compound, symmetry, method, shear modulus [GPa], Young's modulus [GPa]
W3Ni4Pt2, P21/m, r²SCAN, 106, 283
Nb15TcC16, "Im-3m, no. 229", r²SCAN, 208, 512
Sc14Hf3Zn31, P3m1, r²SCAN, 50, 125
Al7CrTa16O48, "Cmmm, no. 65", r²SCAN, 127, 326
cubic spinel GaV2O4, -, PBEsol, 61, 166
MoO3, P213, r2SCAN+U, 26, 69
ZrAgIn, "Pnma, no. 62", r²SCAN, 34, 92
CsHfReN4, R-3m, r2SCAN+rVV10, 20, 52